DFT results

a-InGaZnO4 model prepared by cooling at 3 K/ps, Ga atom (bonded to 4 O; 3.53 Å from the defect) at an O vacancy holding one H (charge -1; as H on metal; the missing O was bonded to 2 In and 2 Zn; nearest metals In at 1.7 Å, Zn at 1.9 Å, In at 2.1 Å, Zn at 2.4 Å and Ga at 3.4 Å) | DFT-r2SCAN (remark: not checked against measurements; a learned potential made the glass; it may ionize in a larger cell; metals trap two of the electrons, and in HSE06 such forms are almost never as stable as charge +1; without the cell's charged background, about 0.2 eV higher per unit of positive charge; with the core hole its sign may differ) | initial-state Ga 1s binding-energy shift (relative to its element's mean in the defect-free film) 0.06 eV | initial-state Ga 1s binding-energy shift (relative to the same atom without the defect) 0.32 eV
Br substituting for one Ni atom at a depth of 4.3 Å in Al-terminated NiAl(100) | BEEF-vdW on rescaled rev-vdW-DF2 geometries (remark: the same calculation in rev-vdW-DF2 missed its lab check on pure metals; the clean slab may be magnetic; run without spin, though it may be magnetic) | substitution energy (Br taken from gaseous HBr minus ½ H2, Ni returned to ferromagnetic solid Ni) 4.98 eV
polar orthorhombic (space group No. 29) HfO2 with Mg on 3.12% of cation sites, compensating V_O on 1.56% and uncompensated V_O on 3.12% of O sites, zero stress, single Hf31MgO61 SQS, single domain, axis 1 ∥ long axis, axis 3 ∥ P (fluorite reference) | r2SCAN+rVV10 (remark: not checked against measurements) | piezoelectric constant d33 -2.7 pm/V | piezoelectric constant d31 -2.2 pm/V | piezoelectric constant d32 -1.7 pm/V | piezoelectric constant d15 -2.5 pm/V | piezoelectric constant d24 6.6 pm/V | piezoelectric constant d33,f of a clamped film (along c) -3.90 pm/V
amorphous In-Ga-O with In:Ga = 1:5, O atom (of a hydroxyl; neighbours Ga at 1.87 Å (which has 5 O), Ga at 2.14 Å (5 O); H at 0.971 Å; 0.97 Å from the defect) at interstitial H (charge -1; as a hydroxyl; nearest metals Ga at 2.3 Å, Ga at 2.8 Å, Ga at 2.8 Å, Ga at 2.8 Å and Ga at 3.2 Å) | HSE06 on r2SCAN geometries (remark: such values missed their lab check; a learned potential made the glass; the structure isn't a minimum in HSE06; metals trap two of the electrons, and in HSE06 such forms are almost never as stable as charge +1; the sign means little, as η is near 1) | quadrupole coupling C_Q of ¹⁷O 6.42 MHz | field-gradient asymmetry η 0.91